We ran DFT (PBEsol) on In replacing Fe (In<sub>Fe</sub>) in MnFe<sub>2</sub>Si in No. 225 (12.5% In doping) and found that its electronic DOS in a window of about ±0.4 eV centered on the Fermi energy is 0.836 states/eV per atom, its degree of spin polarisation around E<sub>F</sub> is 64.42 %, its total spin magnetic moment of the cell is 14.46 Bohr magnetons and its largest single-site spin moment (m<sub>max</sub>) is 2.517 Bohr magnetons.
When the (101) surface of Ta<sub>4</sub>NiP in No. 124 (3.8 Å thick layer) is calculated with HSEsol, the electronic DOS in a window of about ±0.2 eV centered on the Fermi energy is 0.543 states/eV per atom.
We ran BLYP on the (11-20) surface of Ba<sub>2</sub>Ga<sub>3</sub>Si in No. 187 (6.5 Å thick layer) (remark: doubtful: it includes the strain energy of another functional's geometry) and found that its γ<sub>surf</sub> is 0.51 J/m2.
When neutral interstitial Y (Y<sub>i</sub>) in Y<sub>3</sub>Sc<sub>4</sub>N<sub>7</sub> in No. 166 (42-atom simulation cell, with respect to the elemental phases) is calculated with PET-OMat-S+D3(BJ) (machine-learned potential) (remark: doubtful: a label or description may not fit the structure that was computed), the formation enthalpy is 5.74 eV.
We ran HSE06 hybrid DFT on Cd<sub>4</sub>SSe<sub>3</sub> in No. 38 and found that its calculated widest band gap in the vicinity of the Fermi level is 1.555 eV and its calculated gap between the highest occupied and lowest unoccupied levels is 1.555 eV.
We ran HISS on Ni replacing Cu (Ni<sub>Cu</sub>) (site 3 of 3) in Cu<sub>5</sub>Si<sub>2</sub>S<sub>7</sub> in No. 1 (1 of 10 replaced) and found that its electronic DOS in a window of about ±0.4 eV centered on the Fermi energy is 0.106 states/eV per atom, its degree of spin polarisation around E<sub>F</sub> is -25.50 %, its total spin magnetic moment of the cell is 3 Bohr magnetons and its largest single-site spin moment (m<sub>max</sub>) is 1.647 Bohr magnetons.
We ran TASK on Rb<sub>3</sub>NaRu<sub>2</sub>O<sub>8</sub> in No. 164 and found that its largest single-site spin moment (m<sub>max</sub>) is 1.134 Bohr magnetons.
We ran r²SCAN+SOC on MoAl<sub>5</sub> in No. 167 and found that its electronic DOS in a window of about ±0.4 eV centered on the Fermi energy is 0.247 states/eV per atom.
We ran PET-MAD-S 1.6 (machine-learned potential) on SnCSi<sub>6</sub> in No. 24 and found that its Debye temperature (elastic) is 529.2 K.
When a neutral Y-on-Pt antisite (Y<sub>Pt</sub>) in MgYPt<sub>2</sub> in No. 225 (supercell size: 32 atoms) is calculated with r2SCAN meta-GGA, the electronic DOS in a window of about ±0.4 eV centered on the Fermi energy is 0.446 states/eV per atom.
When SrCa<sub>5</sub>Ni<sub>3</sub>Si<sub>9</sub> in No. 38 is calculated with r2SCAN meta-GGA, the formation energy per atom is -0.51 eV per atom.
When Zn<sub>6</sub>S<sub>3</sub>Se<sub>2</sub>Te in No. 21 is calculated with r2SCAN meta-GGA, the calculated widest band gap in the vicinity of the Fermi level is 2.057 eV and the calculated gap between the highest occupied and lowest unoccupied levels is 2.057 eV.
When the (001) surface of WCr<sub>2</sub> in No. 139 (4.4 Å thick layer) is calculated with r2SCAN meta-GGA, the γ<sub>surf</sub> is 2.52 J/m2.
We ran r2SCAN meta-GGA on Ca<sub>6</sub>IrAg<sub>5</sub> in No. 65 and found that its unit-cell edge length a is 5.103 Å, its cell parameter along the b axis is 15.31 Å, its unit cell dimension c is 7.343 Å, its mass per unit volume is 5.628 g/cc, its average nearest-neighbor distance is 3.064 Å and its shortest interatomic distance is 2.991 Å.
When a neutral Pt-on-Se antisite (Pt<sub>Se</sub>) (site 1 of 4) in TaPt<sub>3</sub>Se<sub>8</sub> in No. 164 (supercell size: 36 atoms) is calculated with r²SCAN+D3(BJ), the average outward displacement of the defect's nearest neighbors is 0.035 Å and the maximum host-atom displacement Δr<sub>max</sub> is 0.153 Å.
When InAl<sub>3</sub>Ga<sub>2</sub>Te<sub>3</sub>Se<sub>3</sub> in No. 8 is calculated with M08-SO, the calculated band gap E<sub>g</sub> is 3.81 eV.